First-principles data

| compound | symmetry | system | theory | remark | surface energy [J/m²] |
|---|---|---|---|---|---|
| YMg$_5$(1 0 1) slab | P4/mmm | 6.7 Å film | PBEsol | - | 0.92 |
| Ag$_3$MnSe$_4$(1 0 0) slab | I-42m | 8.8 Å film | r2SCAN | - | 0.30 |
| AuPdSc$_2$(1 1 0) slab | P4/mmm | 4.7 Å film | PBEsol | - | 1.26 |
| Al$_3$IrRu$_2$Sc$_3$(10-10) slab | P-62m | 5.9 Å film | PBEsol | - | 1.82 |
| Ga$_3$InN$_4$(1 0 0) slab | I-42m | 11.6 Å film | r2SCAN | - | 2.35 |
| AlIn$_3$ScN$_5$(1 0 0) slab | Imm2 | 5.1 Å film | MACE-MPA-0 (machine-learned potential) | doubtful: the cell's symmetry or starting geometry may have kept it from a lower structure | 1.44 |
| ZnAuPdMg(1 1 0) slab | F-43m | 11.1 Å film | HSE06 | doubtful: it includes the strain energy of another functional's geometry | 1.00 |
| Sn$_2$V(1 0 1) slab | I4/mcm | 4.1 Å film | HSEsol | doubtful: it includes the strain energy of another functional's geometry | 0.94 |